compound & symmetry & system & functional & remark & energy of substitution [eV] \\
\hline
orthorhombic WMoC2 & Pmm2 & N at the C position (NC) (next to 2 Mo and 4 W), 1-in-16 replacement & PET-MAD-S 1.6 (machine-learned potential) & - & -0.67 \\
Al3Sb2As & P3m1 & Sn substituting for Al (next to 1 As and 3 Sb), 1 in 12 & r2SCAN+rVV10 & doubtful: it includes the strain energy of another functional's geometry & 1.42 \\
hexagonal magnesium monosulfide (MgS) & P63mc & In at the Mg position (InMg) (site 1 of 2), 1-in-16 replacement & PBEsol & - & 2.84 \\
Mo2SeTe3 & P3m1 & S substituting for Se, 1 in 4 & rev-vdW-DF2 & - & -0.38 \\
HfSSe & - & Cl at the Se position (ClSe) (site 1 of 3) in a sheet, 1-in-9 replacement & PBE & doubtful: it includes the strain energy of another functional's geometry & -0.48 \\
tetragonal YCo2Ge2 & I4/mmm & Ni at the Co position (NiCo), 1-in-10 replacement & LAK & doubtful: it includes the strain energy of another functional's geometry & -0.46 \\
tantalum disulphide (TaS2) & - & Sb at the Ta position (SbTa) in a sheet, 1-in-12 replacement & PBE & doubtful: it includes the strain energy of another functional's geometry & 3.22 \\
ScPb2TaO6 & Pmm2 & Bi substituting for Pb, 1 in 8 & PET-OMAD-S (machine-learned potential) & - & 0.60 \\
cubic cesium hexaiodoplatinate(IV) (Cs2PtI6) & Fm-3m & Fe at the Pt position (FePt), 1-in-4 replacement & r2SCAN+rVV10 & doubtful: it includes the strain energy of another functional's geometry & 0.25 \\
hexagonal mercury(II) sulfide (HgS) & P63mc & F at the S position (FS) (site 1 of 3), 1-in-18 replacement & PBEsol & - & -1.01 \\
trigonal InGa3TeSe3 & P3m1 & P at the Te position (PTe), biaxially strained by -0.75% in the ordered crystal's own (0001) plane, 1 out of 4 & LDA & doubtful: it includes the strain energy of another functional's geometry & 0.66 \\
tetragonal Cu2InAlS4 & I-4 & Zn at the Cu position (ZnCu) (site 1 of 2), 1-in-8 replacement & PBE & - & 0.42 \\
monoclinic ZrTiSe3Te & Pm & Hf at the Ti position (HfTi), 1-in-4 replacement & r2SCAN+D3(BJ) & - & -0.77 \\
orthorhombic barium dihydride & - & La at the Ba position (LaBa), 1-in-8 replacement & r2SCAN+D3(BJ) & doubtful: it includes the strain energy of another functional's geometry & 0.66 \\
tetragonal Sr2ZrTiO6 & I4/m & Sb at the Zr position (SbZr), 1-in-4 replacement & PBEsol & doubtful & 7.18 \\
rhombohedral Al4HfZrC5 & R3m & N at the C position (NC) (site 4 of 5), 1-in-15 replacement & PBEsol & - & -3.53 \\
rhombohedral SiTiN2 & R-3m & Mo at the Ti position (MoTi), 1-in-7 replacement & optB88-vdW & doubtful: it includes the strain energy of another functional's geometry & 2.40 \\
tetragonal TaNb2Co3 & P4/mmm & W at the Nb position (WNb), 1-in-8 replacement & r²SCAN & - & 0.77 \\
hexagonal Mo3CrN4 & P-6m2 & Mn at the Cr position (MnCr), 1-in-4 replacement & MACE-MPA-0 (machine-learned potential) & - & 0.36 \\
monoclinic TiNbAl6 & C2/m & Ga at the Al position (GaAl) (next to 8 Al, 1 Nb and 3 Ti), 1-in-18 replacement & TPSS & doubtful: it includes the strain energy of another functional's geometry & -0.02 \\
tetragonal Mg2Ag & I4/mmm & Cd at the Mg position (CdMg), 1-in-18 replacement & PBEsol & doubtful & -0.02 \\
AlSb & F-43m & Zn substituting for Al, 1 in 16 & PET-OMat-S (machine-learned potential) & - & 0.37 \\
hexagonal TaNbN2 & P-6m2 & S at the N position (SN), 1-in-24 replacement & SevenNet-l3i5 (machine-learned potential) & - & 1.54 \\
triclinic Sb4STe5 & P1 & Cl at the Te position (ClTe) (site 3 of 5), 1-in-15 replacement & PBE+D3(BJ) & - & -0.33 \\
Sn3SiGe2C6 & Cm & B substituting for Ge, 1 in 6 & PET-OMat-S (machine-learned potential) & doubtful: the cell isn't fully relaxed & 1.57 \\
trigonal CoCuAl3 & P3m1 & Ni at the Cu position (NiCu), 1-in-6 replacement & PBEsol & - & -0.74 \\
tetragonal CaCuF4 & I4/mcm & O at the F position (OF), 1-in-16 replacement & PBE & - & 3.11 \\
orthorhombic manganese monotelluride (MnTe) & Cmcm & S at the Te position (STe), 1-in-16 replacement & PET-OMat-S (machine-learned potential) & doubtful & -0.44 \\
BAl$_3$P$_2$As$_2$ & #156 & Zn-for-B substitution, sublattice concentration 1/4 & PET-OMAD-S (machine-learned potential) & - & -0.81 \\
beta-MoB2 & R-3m & O substituting for B (site 1 of 2), 1 in 16 & PBEsol & - & 1.13 \\
rhombohedral SnCoO2 & R-3m & Sb at the Sn position (SbSn), 1-in-7 replacement & PBE & doubtful: it includes the strain energy of another functional's geometry & 0.63 \\
rhombohedral HfTiC2 & R-3m & O at the C position (OC), 1-in-14 replacement & MACE-MPA-0 (machine-learned potential) & - & -4.09 \\